Simulation summary

## HfAg₄ [I4/m]
r²SCAN results
mean Bader charge on hafnium atoms: 1.64 e
mean Bader charge on silver atoms: -0.41 e

## Cu5AuZn2 [Pbam]
r²SCAN results
NN Cu–Zn separation: 2.52 Å
shortest Cu–Cu distance: 2.54 Å
NN Cu–Au separation: 2.62 Å

## C₂H₈FN₄O₄P [Cc]
r²SCAN+rVV10 results
per-atom electron population of the occupied O(2p) states: 4.9
occupied O 2p band center relative to the valence band maximum: -2.61 eV
per-atom electron population of the occupied N(2p) states: 4.1
occupied N 2p band center relative to the valence band maximum: -4.87 eV
per-atom electron population of the occupied F(2p) states: 5.5
occupied F 2p band center relative to the valence band maximum: -5.20 eV

## Ni2InGeO6 [P1]
HSE06 results
calculated minimum vertical gap between the valence and conduction bands: 2.12 eV

## CaMn₄Ga₈ [I4/mmm]
r²SCAN results
mean Bader charge on calcium atoms: 1.36 e
mean Bader charge on manganese atoms: 0.24 e
mean Bader charge on gallium atoms: -0.29 e

## ZnGeAsP [I2₁2₁2₁]
r²SCAN results
n-type DOS effective mass: 0.48 m_e
effective conduction band density of states (300 K): 8.3e+18 per cm³
energy separation to the next conduction band: 0.06 eV
mh: 0.37 m_e
density-of-states mass md* for holes: 0.65 m_e
Nv at 300 K: 1.3e+19 per cm³

## Sr₃Si₅ [P6̄2m]
r²SCAN results
N(EF): 0.35 per eV per atom

## CaMnPdGe₂ [I4̄m2]
r²SCAN results
compression modulus: 86 GPa